Calculated properties

When the (102) surface of BaPt2S3 (space group P41212) is calculated with DFT (r2SCAN) (remark: may be polar), the specific surface energy is 0.86 J/m2.
When the (011) face of neodymium copper manganese oxide (NdCu2Mn5O12) (space group Immm, #71) is calculated with DFT (r2SCAN), the specific surface energy is 1.37 J/m2.
We ran r2SCAN+rVV10 on the (017) face of silver indium iodide (AgIn2I3) (space group Pnma, #62) and found that its specific surface energy is 0.24 J/m2.
When the (201) face of bismuth platinum telluride (BiPtTe) (space group P213, #198) is calculated with DFT (r2SCAN), the specific surface energy is 0.58 J/m2.
When the (150) surface of Ti3GaC (space group Cmcm) is calculated with DFT (PBEsol), the specific surface energy is 2.30 J/m2.
We ran DFT (r2SCAN) on Be8Sn7SiAs12P4 (2-10) (space group P1, #1) (remark: may be polar) and found that its specific surface energy is 0.93 J/m2.
We ran r2SCAN+rVV10 on the (110) face of magnesium beryllium selenide (MgBeSe2) (space group I-42d, #122) and found that its specific surface energy is 0.63 J/m2.
We ran DFT (r2SCAN) on the (111) face of Hf-Pd-In compound Hf2Pd2In (space group P4/mbm, #127) and found that its specific surface energy is 1.67 J/m2.
We ran DFT (r2SCAN) on the (10-1) face of calcium manganese oxide (Ca5MnO6) (space group C2/m, #12) and found that its specific surface energy is 0.76 J/m2.
We ran DFT (r2SCAN) on the (11-1) surface of Mg16Hf7NbO32 (space group C2/m) and found that its specific surface energy is 1.29 J/m2.
We ran DFT (r2SCAN) on the (105) face of Sr-Au-Ga compound Sr3Au4Ga4 (space group Immm, #71) and found that its specific surface energy is 0.79 J/m2.
When the (0001) face of barium vanadium sulfide (Ba3V2S8) (space group R-3m, #166) is calculated with r2SCAN+rVV10, the specific surface energy is 0.43 J/m2.
When the (112) face of scandium titanium oxide (ScTi2O5) (space group C2/c, #15) is calculated with DFT (r2SCAN), the specific surface energy is 1.32 J/m2.
When the (011) surface of Y6MgFe2 (space group Immm) is calculated with DFT (r2SCAN), the specific surface energy is 1.14 J/m2.
When CuAl2-type Cr2B (321) (no spin) is calculated with DFT (r2SCAN), the specific surface energy is 3.90 J/m2.
We ran r2SCAN+rVV10 on the (10-10) surface of Li3Ag3Sn (space group P63/m) and found that its specific surface energy is 0.93 J/m2.
When the (001) face of lithium barium antimonide (LiBaSb) (space group Pnma, #62) is calculated with DFT (r2SCAN), the specific surface energy is 0.57 J/m2.
When the (10-14) face of magnesium zirconium nitride (MgZrN2) (space group R-3m, #166) is calculated with DFT (r2SCAN), the specific surface energy is 1.27 J/m2.
When the (110) surface of ScNi27Si26 (space group Pm-3m) (no spin) is calculated with DFT (r2SCAN), the specific surface energy is 0.56 J/m2.
We ran DFT (r2SCAN) on the (211) surface of Rh4Pt5 (space group I4/mmm) and found that its specific surface energy is 2.17 J/m2.
We ran DFT (r2SCAN) on CsB3O5 (012) (space group P212121, #19) and found that its specific surface energy is 0.50 J/m2.
When the (11-20) face of Hf-Ti-Al compound HfTiAl (space group P63/mmc, #194) is calculated with DFT (r2SCAN), the specific surface energy is 2.02 J/m2.
When the (110) face of thallium tantalum selenide (Tl3TaSe4) (space group I-43m, #217) is calculated with r2SCAN+rVV10 (remark: may be polar), the specific surface energy is 0.61 J/m2.
When the (102) face of lanthanum antimonide (LaSb) (space group P4/mmm, #123) is calculated with r2SCAN+rVV10, the specific surface energy is 0.78 J/m2.